{"formula": "Pb2LaTaO6", "sg": "R-3", "xc": "r2SCAN meta-GGA", "electron effective mass m* [m0]": 0.47}